Simulation summary

In the lab, InP (F-43m) shows a band gap of 1.35 eV (cubic (-43m)). HSE06@PBE predicts that zinc-blende InP has a theoretical band gap of 1.1 eV. PW91 predicts that the (010) surface plane of FeB-type YPt (4.5-Å-thick slab) has a work function of 3.2 eV.